First-principles data

r²SCAN-D4//ωB97X-D3(BJ) run on gas-phase dissociative ionization e⁻ + SiMe2(OSiMe3)2 → SiMe2(OSiMe3)⁺ + OSiMe3 + 2 e⁻, parent molecule: octamethyltrisiloxane (remark: not checked against measurements) finished: thermochemical reaction threshold ΔE(0 K) = 11.59 eV